First-principles data

We ran optB88-vdW on rev-vdW-DF2 geometries on an ordered monolayer of the phosphonic acid C6H2F5O3P (R-PO(OH)2 → RPO3H* + ½ H2, R = pentafluorophenyl) on Cu(111) (clean surface) (2.6 molecules per nm², 1 per cell) (remark: not checked against measurements; noisy by about 0.05 eV) and found that its WF of the uncoated surface is 5.09 eV.